Computed values

Within HSE06 on r²SCAN geometries, an In atom (bonded to 5 O at 2.09 to 2.22 Å) (the higher in coupling of 2 such) in low-density amorphous InGaZnO4 (4.75 g/cm³) (pristine structure from quench run 2) (remark: such values missed their lab check, which had only other elements; a learned potential made the glass) is found to have a ¹¹⁵In nuclear quadrupole coupling constant (C_Q) of 185 MHz.
An In atom (bonded to 6 O; to 5 O without the defect; 3.93 Å from the defect) at interstitial H (charge -1; as H on metal; nearest metals In at 1.9 Å, In at 1.9 Å, Zn at 3.5 Å, Zn at 3.5 Å and In at 3.6 Å) in non-crystalline In–Ga–Zn oxide with [In]:[Ga]:[Zn] = 4:2:3 was studied in r2SCAN meta-GGA (remark: such values missed their lab check, which had only other elements; a learned potential made the glass; usually not the lowest form at this charge; includes a lasting rearrangement of the glass; the sign means little, as η is near 1), where its ¹¹⁵In nuclear quadrupole coupling constant (C_Q) equals -96 MHz and its quadrupolar asymmetry equals 0.97.